HSE06+rVV10 on r²SCAN+rVV10 geometries gives isolated Hf atom on substrate-free 1H-MoS2 single layer with a through-thickness S divacancy, one S atom missing from each face at the same lateral site (adatom binding site, substrate supercell of 79 atoms) an ε_HOMO relative to E_vac on the atom's side of -5.84 eV and a LUMO level, with the atom-side vacuum level as zero of -4.10 eV.
r²SCAN + T-matrix and Boltzmann transport predicts that Mn_i in 4H-SiC (4H phase, 1 × 10^20 cm^-3 of defects with charge +1, ignoring phonon scattering by free carriers) (remark: this method missed its lab check on dopants that give free carriers; the defect's scattering is probably a little low) has a mean phonon relaxation rate due to defect scattering at 2 THz of 0.33 ns⁻¹, a mean phonon relaxation rate due to defect scattering at 3 THz of 1.8 ns⁻¹, a mean phonon relaxation rate due to defect scattering at 4 THz of 6.4 ns⁻¹, a mean phonon relaxation rate due to defect scattering at 6 THz of 43 ns⁻¹, a mean phonon relaxation rate due to defect scattering at 8 THz of 120 ns⁻¹ and a mean phonon relaxation rate due to defect scattering at 12 THz of 110 ns⁻¹.